Calculated properties

formula; symmetry; theory; result
ZnMnFe4O8; F-43m; r2SCAN+U; "mean phonon frequency (Zn) 181 cm-1; mean phonon frequency (Mn) 215 cm-1; mean phonon frequency (Fe) 246 cm-1; mean phonon frequency (O) 437 cm-1"
In2TeSe; P-6m2, no. 187; r2SCAN+rVV10; "mean phonon frequency (In) 115 cm-1; mean phonon frequency (Te) 107 cm-1; mean phonon frequency (Se) 134 cm-1"